Simulation summary

| crystal | method | remark | Γ_hop per path on the terrace at 25 °C [s⁻¹] | Γ_hop per path on the terrace at 100 °C [s⁻¹] | Γ_hop per path on the terrace at 250 °C [s⁻¹] | Γ_hop per path on the terrace at 400 °C [s⁻¹] |
|---|---|---|---|---|---|---|
| a single Ir adatom at a B step (with a triangular microfacet), with Sb in every second site of its edge, of Ir(111) | transition-state theory on PBEsol with r²SCAN+rVV10's prefactor | the same calculation in r2SCAN+rVV10 missed its lab check on barriers; the adatom is metastable, as it's lower once it enters or rearranges the surface; the added element's arrangement is assumed | 5.4e+06 | 7.2e+07 | 1.4e+09 | 7.2e+09 |
| single molybdenum adatom at a close-packed step of Rh(100) | transition-state theory on PBEsol | the same calculation in r2SCAN+rVV10 missed its lab check on barriers | 6.8e-11 | 2.4e-06 | 0.36 | 270 |